{"compound": "abstraction Al(C2H5)3(g) + H(g) → Al(CH3CH)(C2H5)2(g) + H2(g)", "method": "r2SCAN-D4//ωB97X-D3(BJ)", "H(products) − H(reactants) at 298 K [kJ mol⁻¹]": -62.1}
{"compound": "vacancy-compensated Ge-doped zinc-blende ZnO (Ge on 2.08% and vacancies on 2.08% of cation sites)", "system": "stress-free, one quasi-random Zn46GeO48 cell", "method": "DFT (LDA)", "remark": "not checked against measurements", "a-axis lattice constant [Å]": 4.491}
{"compound": "3C-SiC", "system": "nearest-neighbor H_i–O_C pair, 3C polytype, charge +1, C2v symmetry, local vibrational mode: the highest of 3", "method": "RPBE at r2SCAN's lattice", "vibrational wavenumber in the harmonic approximation using a cell with 90 sites and a single k point [1/cm]": 1904}
{"compound": "the gas-phase dissociative ionization e⁻ + BMe2(dmae) → BMe2⁺ + dmae + 2 e⁻", "system": "dmae: 2-dimethylaminoethoxo", "method": "B2GP-PLYP-D3(BJ)//ωB97X-D3(BJ)", "remark": "not checked against measurements", "0 K thermochemical threshold energy [eV]": 11.94}